Calculated properties

compound  symmetry  system  functional  remark  result
PtSn₄  No. 68  (001) facet, 9.6 Å thick  GGA-PBE  doubtful  average DOS within approximately ±0.2 eV of the Fermi level 0.531 states/eV per atom
lithium-intercalated graphite (LiC₆)  -  (101̄0) facet, 7.5 Å thick  optB88-vdW  -  average DOS within approximately ±0.2 eV of the Fermi level 0.305 states/eV per atom
L12 Pt3Zn  Pm-3m  (111) surface, 6.7 Å film  optB88-vdW  -  average DOS within approximately ±0.2 eV of the Fermi level 0.942 states/eV per atom
MnP-type chromium(III) phosphide  -  (001) facet, 8.9 Å thick  GGA-PBE  doubtful  average DOS within approximately ±0.2 eV of the Fermi level 0.749 states/eV per atom; degree of spin polarisation around EF -6.07 %; largest local magnetic moment (spin contribution) 1.616 μB
Ni₃Ga₂Sn₂  No. 12  (001) facet, 14.7 Å thick  GGA-PBE  -  average DOS within approximately ±0.2 eV of the Fermi level 0.396 states/eV per atom
Zr₂NiZnAl₂  No. 12  (010) facet, 7.6 Å thick  GGA-PBEsol  -  average DOS within approximately ±0.2 eV of the Fermi level 0.909 states/eV per atom
W2SiGe3  Amm2  -  GGA-PBE  -  average DOS within approximately ±0.2 eV of the Fermi level 0.241 states/eV per atom
HfTiS₂Se₂  No. 6  -  GGA-PBE  doubtful  average DOS within approximately ±0.2 eV of the Fermi level 0.128 states/eV per atom
WAsBr  No. 6  2D slab, 1-layer slab  PBE+D3(BJ)  doubtful  average DOS within approximately ±0.2 eV of the Fermi level 0.241 states/eV per atom
TiPtSi₂  No. 26  (010) facet, 14.0 Å thick  GGA-PBE  -  average DOS within approximately ±0.2 eV of the Fermi level 0.612 states/eV per atom
marcasite-type copper diselenide  -  (010) facet, 12.5 Å thick  r2SCAN+rVV10  -  average DOS within approximately ±0.2 eV of the Fermi level 0.514 states/eV per atom
Ni₂In₃  No. 164  (0001) facet, 16.1 Å thick  GGA-PBEsol  -  average DOS within approximately ±0.2 eV of the Fermi level 0.410 states/eV per atom
CoFe  No. 11  (010) facet, 9.9 Å thick  GGA-PBEsol  -  average DOS within approximately ±0.2 eV of the Fermi level 0.958 states/eV per atom; degree of spin polarisation around EF -66.11 %; largest local magnetic moment (spin contribution) 2.732 μB
PtCuAl₄  No. 166  (112̄0) facet, 6.2 Å thick  GGA-PBEsol  -  average DOS within approximately ±0.2 eV of the Fermi level 0.422 states/eV per atom
Janus PtSSe  P3m1  -  PBE+D3(BJ)  doubtful  average DOS within approximately ±0.2 eV of the Fermi level 0.149 states/eV per atom
Ru₃Ga  No. 194  (0001) facet, 8.7 Å thick  LDA  -  average DOS within approximately ±0.2 eV of the Fermi level 1.417 states/eV per atom; largest local magnetic moment (spin contribution) 0.000 μB